Computed values

WCr2Si6 (C222) was studied in PET-OMat-S (machine-learned potential), where its softest optical mode frequency at q = 0 (negative if unstable) equals 166.4 cm-1.